Formula; Symmetry; Method; Result
LaHgHfAs3; P21/m; PET-OMat-S (machine-learned potential); "shear modulus (VRH average) 30.05 GPa; E_Hill 77.18 GPa; maximum phonon frequency at Γ (simulation cell) 210.8 1/cm; Poisson's ratio νH in the Hill approximation 0.284; vL (polycrystal) 3.385 km s⁻¹; transverse sound velocity vt of the polycrystalline aggregate 1.858 km s⁻¹"
NaCdBi; F-43m; PBEsol; "shear modulus (VRH average) 14.24 GPa; E_Hill 37.20 GPa; elastic constant C11 49.31 GPa; elastic constant C12 23.20 GPa; elastic constant C44 15.10 GPa; Poisson's ratio νH in the Hill approximation 0.306"
CuHgTlTe3; Cm; PBEsol; "shear modulus (VRH average) 15.74 GPa; E_Hill 42.21 GPa; Poisson's ratio νH in the Hill approximation 0.341; vL (polycrystal) 2.969 km s⁻¹; transverse sound velocity vt of the polycrystalline aggregate 1.458 km s⁻¹; Debye temperature from elastic constants 153.8 K"
Ag2CuSbS4; I-42m; PET-OMAD-S (machine-learned potential); "shear modulus (VRH average) 16.67 GPa; E_Hill 46.05 GPa; elastic constant C11 73.07 GPa; elastic constant C12 55.37 GPa; elastic constant C13 60.30 GPa; elastic constant C33 88.86 GPa"
ScTiO; P4/nmm; MACE-MPA-0 (machine-learned potential); "shear modulus (VRH average) 59.66 GPa; E_Hill 153.7 GPa; elastic constant C11 217.2 GPa; elastic constant C12 80.90 GPa; elastic constant C13 86.89 GPa; elastic constant C33 156.1 GPa"
BiAsO4; Pbcn; PET-OMat-S (machine-learned potential); "shear modulus (VRH average) 43.51 GPa; E_Hill 115.7 GPa; Poisson's ratio νH in the Hill approximation 0.330; vL (polycrystal) 4.917 km s⁻¹; transverse sound velocity vt of the polycrystalline aggregate 2.478 km s⁻¹; Debye temperature from elastic constants 346.7 K"
K5H4F; R-3m; SevenNet-0 (machine-learned potential); "shear modulus (VRH average) 10.52 GPa; E_Hill 27.08 GPa; elastic constant C11 35.07 GPa; elastic constant C12 14.98 GPa; elastic constant C13 13.42 GPa; elastic constant C33 36.67 GPa"
AuCu3-type YTl3; Pm-3m; PET-OMAD-S (machine-learned potential); "shear modulus (VRH average) 21.00 GPa; E_Hill 55.74 GPa; elastic constant C11 74.07 GPa; elastic constant C12 43.70 GPa; elastic constant C44 26.09 GPa; Poisson's ratio νH in the Hill approximation 0.327"
BaSrCdB2O6; Cm; MACE-MPA-0 (machine-learned potential); "shear modulus (VRH average) 35.25 GPa; E_Hill 91.84 GPa; Poisson's ratio νH in the Hill approximation 0.303; vL (polycrystal) 4.974 km s⁻¹; transverse sound velocity vt of the polycrystalline aggregate 2.647 km s⁻¹; Debye temperature from elastic constants 368.4 K"
ordered Ga1.5Al0.5PN; Cmm2; PBEsol; "shear modulus (VRH average) 65.46 GPa; E_Hill 166.0 GPa; Poisson's ratio νH in the Hill approximation 0.268; empirical-model Hv 9.885 GPa; vL (polycrystal) 6.816 km s⁻¹; transverse sound velocity vt of the polycrystalline aggregate 3.837 km s⁻¹"
NaAgF2; P21/m; PBEsol; "shear modulus (VRH average) 16.80 GPa; E_Hill 46.28 GPa; Poisson's ratio νH in the Hill approximation 0.378; vL (polycrystal) 4.024 km s⁻¹; transverse sound velocity vt of the polycrystalline aggregate 1.784 km s⁻¹; Debye temperature from elastic constants 253.1 K"
MgScRh; I4mm; HSE06; "shear modulus (VRH average) 47.74 GPa; E_Hill 118.9 GPa; elastic constant C11 166.5 GPa; elastic constant C12 56.56 GPa; elastic constant C13 55.47 GPa; elastic constant C33 79.90 GPa"
TiMnSn2O8; Immm; PET-OMat-S (machine-learned potential); "shear modulus (VRH average) 86.56 GPa; E_Hill 223.3 GPa; Poisson's ratio νH in the Hill approximation 0.290; vL (polycrystal) 7.189 km s⁻¹; transverse sound velocity vt of the polycrystalline aggregate 3.910 km s⁻¹; Debye temperature from elastic constants 576.3 K"
Li2GaVO4; I-4; HSEsol; "shear modulus (VRH average) 39.61 GPa; E_Hill 104.3 GPa; elastic constant C11 110.8 GPa; elastic constant C12 76.09 GPa; elastic constant C13 87.63 GPa; elastic constant C33 144.0 GPa"
chalcopyrite MgSiP2; I-42d; PBEsol; "shear modulus (VRH average) 32.04 GPa; E_Hill 84.23 GPa; elastic constant C11 123.8 GPa; elastic constant C12 54.74 GPa; elastic constant C13 65.45 GPa; elastic constant C33 78.47 GPa"
PbSn4Te5; C2/m; PET-MAD-S 1.6 (machine-learned potential); "shear modulus (VRH average) 20.58 GPa; E_Hill 52.32 GPa; Poisson's ratio νH in the Hill approximation 0.271; vL (polycrystal) 3.147 km s⁻¹; transverse sound velocity vt of the polycrystalline aggregate 1.763 km s⁻¹; Debye temperature from elastic constants 181.9 K"
MgHf2C; R-3m; PET-OMAD-S (machine-learned potential); "shear modulus (VRH average) 58.61 GPa; E_Hill 144.7 GPa; elastic constant C11 229.1 GPa; elastic constant C12 53.26 GPa; elastic constant C13 32.71 GPa; elastic constant C33 145.5 GPa"
LaPtSiN; P4/nmm; PET-OMat-S (machine-learned potential); "shear modulus (VRH average) 54.32 GPa; E_Hill 144.3 GPa; elastic constant C11 170.9 GPa; elastic constant C12 104.4 GPa; elastic constant C13 118.2 GPa; elastic constant C33 277.0 GPa"
Ge3SiO8; Pmmm; PBEsol; "shear modulus (VRH average) 148.2 GPa; E_Hill 370.1 GPa; Poisson's ratio νH in the Hill approximation 0.249; vL (polycrystal) 8.795 km s⁻¹; transverse sound velocity vt of the polycrystalline aggregate 5.084 km s⁻¹"
CsK3Ag2Sb2; Pm; Hartree-Fock; "shear modulus (VRH average) 6.17 GPa; E_Hill 16.06 GPa; maximum phonon frequency at Γ (simulation cell) 164.3 1/cm; formation energy referenced to the Cmcm phases of K2AgSb and Cs2AgSb 15.53 meV/atom; Poisson's ratio νH in the Hill approximation 0.301; vL (polycrystal) 2.515 km s⁻¹"
RbCdYBr5Cl; P1; PBEsol; "shear modulus (VRH average) 4.72 GPa; E_Hill 12.55 GPa; maximum phonon frequency at Γ (simulation cell) 248.1 1/cm; formation energy referenced to the P312 phases of RbCdYBr6 and RbCdYCl6 -0.631 meV/atom; Poisson's ratio νH in the Hill approximation 0.330; vL (polycrystal) 2.245 km s⁻¹"
PbSn2Se3; P-3m1; r²SCAN; "shear modulus (VRH average) 31.08 GPa; E_Hill 77.71 GPa; elastic constant C11 90.77 GPa; elastic constant C12 25.29 GPa; elastic constant C13 39.02 GPa; elastic constant C33 78.36 GPa"
BaErB2O6; R-3; SevenNet-0 (machine-learned potential); "shear modulus (VRH average) 22.46 GPa; E_Hill 60.34 GPa; elastic constant C11 129.1 GPa; elastic constant C12 59.06 GPa; elastic constant C13 48.76 GPa; elastic constant C33 60.79 GPa"
LaAlPAs; Cm; PET-OMat-S (machine-learned potential); "shear modulus (VRH average) 14.15 GPa; E_Hill 39.14 GPa; Poisson's ratio νH in the Hill approximation 0.383; vL (polycrystal) 4.176 km s⁻¹; transverse sound velocity vt of the polycrystalline aggregate 1.816 km s⁻¹; Debye temperature from elastic constants 205.3 K"